First-principles data

| compound | space group | case | method | remark | result |
|---|---|---|---|---|---|
| gaseous Ni(OH)(hfac)⁻ | - | doublet, anion of: (hexafluoroacetylacetonato)(hydroxo)nickel | PBE0-D3(BJ)//ωB97X-D3(BJ) | - | electronic energy of the S = 3/2 state relative to the S = 1/2 state 0.06 eV |
| gaseous Mn(OH)2 | - | name: dihydroxomanganese | binary-encounter-Bethe (BEB) theory on G0W0 levels//ωB97X-D3(BJ) | not checked against measurements | total electron impact ionisation cross-section at 10 eV 0.000403 Å²; total electron impact ionisation cross-section at 12 eV 0.274 Å²; total electron impact ionisation cross-section at 15 eV 1.18 Å²; total electron impact ionisation cross-section at 20 eV 2.79 Å²; total electron impact ionisation cross-section at 30 eV 5.04 Å²; total electron impact ionisation cross-section at 50 eV 7.18 Å² |
| N2H4* → NH2NH* + H* step on the (0001) facet of Ru precovered with 1.3 COD per nm² | - | 1.59 nm² cell, cod: 1,5-cyclooctadiene | harmonic transition-state theory on RPBE//rev-vdW-DF2 | - | 200 °C forward rate constant, log10(k/s⁻¹) 6.3; 300 °C forward rate constant, log10(k/s⁻¹) 7.6; 400 °C forward rate constant, log10(k/s⁻¹) 8.5; log10 of the backward rate constant in site⁻¹ s⁻¹ at 300 °C and unit coverages 1.6 |
| hydroxylated α-Al2O3(1-102) with 4.1 μ1-OH and 4.1 bridging OH per nm² | - | ordered monolayer of the silanetriol C12H28O3Si (O-H* + R-Si(OH)3 → O-Si(OH)2R* + H2O, R = dodecyl), molecular coverage 4.11 nm⁻², 1 per periodic cell | optB88-vdW on rev-vdW-DF2 geometries | this kind of calculation missed its lab check; such changes were mostly too negative; the silanes aren't cross-linked; protons moved, so the layer isn't quite the equation's product | surface-dipole contribution to the work function change on coating (vacuum-level step, no band bending) 1.03 eV |
| rhombohedral LaAlO3 | - | N_O–Sr_La, charge +2, C1 symmetry, local vibrational mode: the 3rd highest of 3 found about its light atoms | DFT (r2SCAN) | its lab check passed, but had no case like this; may lie within the host's longitudinal optical band | harmonic wavenumber 783 cm^-1 |
| zinc-blende GaAs | F-43m | C on As's site next to Ga on As's site, charge 0, spin 1/2, about Cs symmetry, nucleus: As with 4 Ga at 2.46 to 2.48 Å, 3.79 Å from the atom with the most spin, mean of 2 alike | hybrid DFT (HSE06) | probably depends on the cell's size | ⁷⁵As nuclear quadrupole coupling constant 29.7 MHz; η_EFG 0.40; N↑ − N↓ in the atom's Voronoi cell 0.028 electrons; s-orbital spin population in the atom's PAW sphere 0.001 electrons; spin-up minus spin-down p occupation in the atom's PAW sphere 0.015 electrons; integrated d spin density inside the atomic PAW sphere 0.001 electrons |
| antiparallel bilayer of GaSe-type AlS on HfS2 sliding from AbC AccA to AbC BaaB stacking | - | stacking sequence read from the bottom up, capital letters denote anions, lattice-matched by strain | DFT (LDA) | not checked against measurements | peak sliding shear stress from AbC AccA stacking 415 MPa |
| t-ZrO2 (112) slab in vacuum (P42/nmc, 8 cation layers) | - | Miller indices referred to a 3.6 × 3.6 × 5.2 Å cell, 1 HF adsorbed per 37 Å² surface cell on each side | r²SCAN+rVV10 | not checked against measurements; it may have no barrier to the lower form; only metastable | bulk-referenced out-of-plane strain between cation planes 3 and 4 (labeled from the surface, two-face average) 0.2 %; bulk-referenced out-of-plane strain between cation planes 4 and 5 (labeled from the surface, two-face average) -0.5 % |
| α-cristobalite SiO2(101) with 4.9 single silanols per nm² | - | intact adsorbed La(iPrCp)3, coverage 0.61 per nm² | r²SCAN on r²SCAN+rVV10 geometries | - | adsorbate-induced vacuum level shift relative to the adsorbate-free surface -0.14 eV |
| the reaction Al(C2H5)(Cp)* → Al(Cp)* + C2H5* on Al-terminated D023-ZrAl3(110) | - | - | RPBE//rev-vdW-DF2 | no saddle, as the path falls straight to the products; the top lies below the separated reactants or products | energy of the highest point on the proposed path relative to the adsorbed reactant -0.03 eV |
| SiO2/GaN (polar faces) | - | Ga atom (bonded to 2 O at 1.78 to 2.04 Å and 2 N at 1.91 to 1.92 Å; 2.0 Å from the defect's centre; 0.7 Å into the GaN from the interface at the Ga face (0001) of GaN) at an N vacancy (charge 0; spin moment 1 μB; 1.3 Å into the GaN from the interface at the Ga face (0001) of GaN) in a stack | HSE06 ΔSCF | atoms' shifts narrowly missed their lab check; one small model of the interface; the mean of any spin-split line; atoms move off their sites | Ga 2p CLS vs. the mean BE in the defect-free GaN interior 0.20 eV |
| Y in place of Hf at the 180° domain wall on (010) in polar orthorhombic (Pca21) HfO2 | - | with the tetragonal pattern kept and the polar layers in register, at +1% biaxial strain across the polar axis, charge -1, defect at (0, 0, 0) of the non-polar parent's cell, one defect per 53 Å² of wall, wall moving with oxygen staying in its cation tetrahedron | LDA on r²SCAN+rVV10 geometries | not checked against measurements; uncorrected for its images' field, which can attract the wall | highest overall energy barrier for domain-wall motion past the defect in the easier direction 0.410 eV; highest overall energy barrier for domain-wall motion past the defect in the harder direction 0.433 eV |